Simulation summary

Within PET-OMat-S (machine-learned potential), ScRuCuSn (F-43m) is found to have a volume of 17 Å3/atom.